crystal; symmetry; case; functional; remark; result
SiCl2I* on Si-terminated TiSi(210) (cell axes b < c < a); -; -; rev-vdW-DF2; some starts fell apart, so it may be short-lived; "d(Si_ads–Ti_surf), shortest 2.49 Å; d(Cl_ads–Ti_surf), shortest 2.51 Å; d(I_ads–Ti_surf), shortest 2.89 Å; max. Cl-Si bond length (adsorbate) 2.28 Å; Si-I bond length of the adsorbed species 2.74 Å"
Mo(NH)(CO)2* → Mo(CO)2* + NH* on the Mo/N-terminated β-Mo2N(001) surface; -; -; harmonic transition-state theory on RPBE//rev-vdW-DF2; the surface itself rearranges; log10 of the reverse reaction rate per site in s⁻¹ at unit coverages and 300 °C 4.0
Al4Ca; I4/mmm; anti-site disordering, LRO parameter 0.75, ordered = 1, random = 0; GGA-PBEsol; "the lattice partly rebuilt itself on relaxing; a cell changed shape, which a film might not allow"; "atomic RMSD from ideal lattice sites 0.70 Å; largest principal strain against the perfect crystal at equal volume (in any cell, uncertain by up to 2 points) 3.6 %"
rock-salt MgO; -; La dopant on a Mg site, in the q = +1 charge state; r²SCAN; -; isotropic on-site force constant of La 23.3 eV/Å²